| crystal | method | remark | result |
|---|---|---|---|
| Ge21Sb13Te66 glass | r2SCAN+rVV10 | a learned potential made the glass; this method failed its lab check; its conductivities tend to be low | Allen-Feldman thermal conductivity (100 K) 0.132 W/(m K); Allen-Feldman thermal conductivity (150 K) 0.136 W/(m K); Allen-Feldman thermal conductivity (200 K) 0.138 W/(m K); Allen-Feldman thermal conductivity (250 K) 0.139 W/(m K); Allen-Feldman thermal conductivity (400 K) 0.140 W/(m K); Allen-Feldman thermal conductivity (500 K) 0.140 W/(m K) |
| 72.4Ta2O5–27.6ZrO2 glass (mol%) | r2SCAN+rVV10 | a learned potential made the glass; this method failed its lab check; its conductivities tend to be low | Allen-Feldman thermal conductivity (100 K) 0.372 W/(m K); Allen-Feldman thermal conductivity (150 K) 0.500 W/(m K); Allen-Feldman thermal conductivity (200 K) 0.593 W/(m K); Allen-Feldman thermal conductivity (250 K) 0.661 W/(m K); Allen-Feldman thermal conductivity (400 K) 0.779 W/(m K); Allen-Feldman thermal conductivity (500 K) 0.819 W/(m K) |
| C85Si15 glass (2.808 g/cm3) | r2SCAN+rVV10 | a learned potential made the glass; this method failed its lab check; its conductivities tend to be low | Allen-Feldman thermal conductivity (600 K) 2.02 W/(m K) |
| Si0.84Zr0.16O1.24N0.507 glass | r2SCAN+rVV10 | a learned potential made the glass; this method failed its lab check; its conductivities tend to be low | Allen-Feldman thermal conductivity (100 K) 0.405 W/(m K); Allen-Feldman thermal conductivity (150 K) 0.585 W/(m K); Allen-Feldman thermal conductivity (200 K) 0.715 W/(m K); Allen-Feldman thermal conductivity (250 K) 0.812 W/(m K); Allen-Feldman thermal conductivity (400 K) 0.990 W/(m K); Allen-Feldman thermal conductivity (500 K) 1.05 W/(m K) |
| 90.7HfO2–9.3Lu2O3 glass (mol%) | r2SCAN+rVV10 | a learned potential made the glass; this method failed its lab check; its conductivities tend to be low | Allen-Feldman thermal conductivity (600 K) 0.949 W/(m K) |
| 66.3SnO2–14.1Ga2O3–8.6In2O3–11ZnO glass (mol%) | r2SCAN+rVV10 | a learned potential made the glass; this method failed its lab check; its conductivities tend to be low | Allen-Feldman thermal conductivity (100 K) 0.455 W/(m K); Allen-Feldman thermal conductivity (150 K) 0.608 W/(m K); Allen-Feldman thermal conductivity (200 K) 0.715 W/(m K); Allen-Feldman thermal conductivity (250 K) 0.789 W/(m K); Allen-Feldman thermal conductivity (400 K) 0.906 W/(m K); Allen-Feldman thermal conductivity (500 K) 0.942 W/(m K) |
| Si42Ge27Se26Te5 glass | r2SCAN+rVV10 | a learned potential made the glass; this method failed its lab check; its conductivities tend to be low | Allen-Feldman thermal conductivity (100 K) 0.200 W/(m K); Allen-Feldman thermal conductivity (150 K) 0.225 W/(m K); Allen-Feldman thermal conductivity (200 K) 0.237 W/(m K); Allen-Feldman thermal conductivity (250 K) 0.243 W/(m K); Allen-Feldman thermal conductivity (400 K) 0.251 W/(m K); Allen-Feldman thermal conductivity (500 K) 0.253 W/(m K) |
| As23S77 glass | r2SCAN+rVV10 | a learned potential made the glass; this method failed its lab check; its conductivities tend to be low | Allen-Feldman thermal conductivity (100 K) 0.147 W/(m K); Allen-Feldman thermal conductivity (150 K) 0.159 W/(m K); Allen-Feldman thermal conductivity (200 K) 0.164 W/(m K); Allen-Feldman thermal conductivity (250 K) 0.167 W/(m K); Allen-Feldman thermal conductivity (400 K) 0.171 W/(m K); Allen-Feldman thermal conductivity (500 K) 0.172 W/(m K) |
| 80SiO2–20MgO glass (mol%) | r2SCAN+rVV10 | a learned potential made the glass; this method failed its lab check; its conductivities tend to be low | Allen-Feldman thermal conductivity (600 K) 1.13 W/(m K) |
| Sb20Se80 glass | r2SCAN+rVV10 | a learned potential made the glass; this method failed its lab check; its conductivities tend to be low | Allen-Feldman thermal conductivity (100 K) 0.132 W/(m K); Allen-Feldman thermal conductivity (150 K) 0.138 W/(m K); Allen-Feldman thermal conductivity (200 K) 0.140 W/(m K); Allen-Feldman thermal conductivity (250 K) 0.141 W/(m K); Allen-Feldman thermal conductivity (400 K) 0.143 W/(m K); Allen-Feldman thermal conductivity (500 K) 0.143 W/(m K) |
| amorphous In85Mg15 oxide | r2SCAN+rVV10 | a learned potential made the glass; this method failed its lab check; its conductivities tend to be low | Allen-Feldman thermal conductivity (600 K) 0.867 W/(m K) |
| amorphous Si55Li33Y12 oxide | r2SCAN+rVV10 | a learned potential made the glass; this method failed its lab check; its conductivities tend to be low | Allen-Feldman thermal conductivity (600 K) 1.04 W/(m K) |
| Si0.82Zr0.18O0.494N1.004 glass | r2SCAN+rVV10 | a learned potential made the glass; this method failed its lab check; its conductivities tend to be low | Allen-Feldman thermal conductivity (100 K) 0.423 W/(m K); Allen-Feldman thermal conductivity (150 K) 0.651 W/(m K); Allen-Feldman thermal conductivity (200 K) 0.827 W/(m K); Allen-Feldman thermal conductivity (250 K) 0.960 W/(m K); Allen-Feldman thermal conductivity (400 K) 1.20 W/(m K); Allen-Feldman thermal conductivity (500 K) 1.28 W/(m K) |
| B73H27 glass (2.136 g/cm3) | r2SCAN+rVV10 | a learned potential made the glass; the glass is under strong stress; the alloy has partly unmixed; this method failed its lab check; its conductivities tend to be low | Allen-Feldman thermal conductivity (100 K) 0.378 W/(m K); Allen-Feldman thermal conductivity (150 K) 0.602 W/(m K); Allen-Feldman thermal conductivity (200 K) 0.800 W/(m K); Allen-Feldman thermal conductivity (250 K) 0.968 W/(m K); Allen-Feldman thermal conductivity (400 K) 1.31 W/(m K); Allen-Feldman thermal conductivity (500 K) 1.43 W/(m K) |
| 28.1Al2O3–15.8B2O3–28.8CaO–27.3SiO2 glass (mol%) | r2SCAN+rVV10 | a learned potential made the glass; this method failed its lab check; its conductivities tend to be low | Allen-Feldman thermal conductivity (600 K) 1.05 W/(m K) |
| 60.1HfO2–30.1SrO–3.6Al2O3–6.2ZrO2 glass (mol%) | r2SCAN+rVV10 | a learned potential made the glass; this method failed its lab check; its conductivities tend to be low | Allen-Feldman thermal conductivity (600 K) 0.805 W/(m K) |
| 57ZrO2–33BaO–10TiO2 glass (mol%) | r2SCAN+rVV10 | a learned potential made the glass; this method failed its lab check; its conductivities tend to be low | Allen-Feldman thermal conductivity (600 K) 0.768 W/(m K) |
| 48.1Al2O3–28.1HfO2–23.7TiO2 glass (mol%) | r2SCAN+rVV10 | a learned potential made the glass; this method failed its lab check; its conductivities tend to be low | Allen-Feldman thermal conductivity (600 K) 1.43 W/(m K) |
| Sb38Ge27S35 glass | r2SCAN+rVV10 | a learned potential made the glass; this method failed its lab check; its conductivities tend to be low | Allen-Feldman thermal conductivity (100 K) 0.147 W/(m K); Allen-Feldman thermal conductivity (150 K) 0.158 W/(m K); Allen-Feldman thermal conductivity (200 K) 0.163 W/(m K); Allen-Feldman thermal conductivity (250 K) 0.165 W/(m K); Allen-Feldman thermal conductivity (400 K) 0.168 W/(m K); Allen-Feldman thermal conductivity (500 K) 0.169 W/(m K) |
| 32.9In2O3–37.8ZnO–22.4ZrO2–7Ga2O3 glass (mol%) | r2SCAN+rVV10 | a learned potential made the glass; this method failed its lab check; its conductivities tend to be low | Allen-Feldman thermal conductivity (600 K) 0.933 W/(m K) |
| Si0.76Ca0.24O1.324N0.291 glass | r2SCAN+rVV10 | a learned potential made the glass; this method failed its lab check; its conductivities tend to be low | Allen-Feldman thermal conductivity (600 K) 1.08 W/(m K) |
| 58.6ZnO–25.1HfO2–11.5ZrO2–4.7In2O3 glass (mol%) | r2SCAN+rVV10 | a learned potential made the glass; this method failed its lab check; its conductivities tend to be low | Allen-Feldman thermal conductivity (100 K) 0.429 W/(m K); Allen-Feldman thermal conductivity (150 K) 0.569 W/(m K); Allen-Feldman thermal conductivity (200 K) 0.668 W/(m K); Allen-Feldman thermal conductivity (250 K) 0.737 W/(m K); Allen-Feldman thermal conductivity (400 K) 0.843 W/(m K); Allen-Feldman thermal conductivity (500 K) 0.875 W/(m K) |
| Sb51Ge17Se26Te6 glass | r2SCAN+rVV10 | a learned potential made the glass; this method failed its lab check; its conductivities tend to be low | Allen-Feldman thermal conductivity (600 K) 0.172 W/(m K) |
| 76.5ZnO–23.5Al2O3 glass (mol%) | r2SCAN+rVV10 | a learned potential made the glass; this method failed its lab check; its conductivities tend to be low | Allen-Feldman thermal conductivity (600 K) 0.911 W/(m K) |
| Sb40Se47S13 glass | r2SCAN+rVV10 | a learned potential made the glass; this method failed its lab check; its conductivities tend to be low | Allen-Feldman thermal conductivity (600 K) 0.187 W/(m K) |
| amorphous As35Ge13Se52 | r2SCAN+rVV10 | a learned potential made the glass; this method failed its lab check; its conductivities tend to be low | Allen-Feldman thermal conductivity (100 K) 0.127 W/(m K); Allen-Feldman thermal conductivity (150 K) 0.135 W/(m K); Allen-Feldman thermal conductivity (200 K) 0.139 W/(m K); Allen-Feldman thermal conductivity (250 K) 0.141 W/(m K); Allen-Feldman thermal conductivity (400 K) 0.143 W/(m K); Allen-Feldman thermal conductivity (500 K) 0.143 W/(m K) |
| amorphous Zn69W17Ga14 oxide | r2SCAN+rVV10 | a learned potential made the glass; this method failed its lab check; its conductivities tend to be low | Allen-Feldman thermal conductivity (100 K) 0.392 W/(m K); Allen-Feldman thermal conductivity (150 K) 0.496 W/(m K); Allen-Feldman thermal conductivity (200 K) 0.563 W/(m K); Allen-Feldman thermal conductivity (250 K) 0.609 W/(m K); Allen-Feldman thermal conductivity (400 K) 0.680 W/(m K); Allen-Feldman thermal conductivity (500 K) 0.703 W/(m K) |
| amorphous Al76Hf13Zr11 oxynitride with 37% N | r2SCAN+rVV10 | a learned potential made the glass; this method failed its lab check; its conductivities tend to be low | Allen-Feldman thermal conductivity (600 K) 1.32 W/(m K) |
| amorphous Ta80Y14Al6 oxide | r2SCAN+rVV10 | a learned potential made the glass; this method failed its lab check; its conductivities tend to be low | Allen-Feldman thermal conductivity (600 K) 0.812 W/(m K) |
| Sb36Se33Te31 glass | r2SCAN+rVV10 | a learned potential made the glass; this method failed its lab check; its conductivities tend to be low | Allen-Feldman thermal conductivity (600 K) 0.167 W/(m K) |
| amorphous Sn61In39 oxide | r2SCAN+rVV10 | a learned potential made the glass; this method failed its lab check; its conductivities tend to be low | Allen-Feldman thermal conductivity (600 K) 0.922 W/(m K) |
| Sb38Ge23S39 glass | r2SCAN+rVV10 | a learned potential made the glass; this method failed its lab check; its conductivities tend to be low | Allen-Feldman thermal conductivity (100 K) 0.153 W/(m K); Allen-Feldman thermal conductivity (150 K) 0.164 W/(m K); Allen-Feldman thermal conductivity (200 K) 0.169 W/(m K); Allen-Feldman thermal conductivity (250 K) 0.171 W/(m K); Allen-Feldman thermal conductivity (400 K) 0.174 W/(m K); Allen-Feldman thermal conductivity (500 K) 0.175 W/(m K) |